Computed values

Calculations on N₂H₄* → NH₂NH* + H* on Ru(101̄5) precovered with 5.9 C₂H₅/nm² (cell cross-section 1.35 nm^2) with RPBE//rev-vdW-DF2 (remark: the layer has a lower arrangement that the search missed; the barrier may be too high, as the path starts above the reactants' lowest state; the search may have missed a lower arrangement of the layer; any barrier to entering the layer is left out) yield a transition-state energy referenced to the vapour-phase reactant of 1.36 eV.